Calculated properties

According to DFT (PBEsol), CsI₆LaTl₂ [R3, No. 146] has a directionally averaged hole effective mass (harmonic mean) of 0.753 m_e, a shear modulus (VRH average) of 2.01 GPa, an E_Hill of 5.64 GPa, a C11 of 13.55 GPa and a C12 of 11.23 GPa. According to DFT (PBEsol), RbK2LuBr6 [R3] has a shear modulus (VRH average) of 4.50 GPa, an E_Hill of 12.16 GPa, a C11 of 21.77 GPa, a C12 of 13.71 GPa, a C13 of 10.39 GPa and a C33 of 14.50 GPa. According to optB88-vdW, BaBe₂Sb₂ [I4/mmm, No. 139] has a volume of 24.4 Å³/atom. At the DFT-LDA level, Mo₃Pb [Pm3̄n, No. 223] (fixed Mo₃Sn cell) shows a DOS near EF (about ±0.2 eV) of 0.613 states/eV per atom.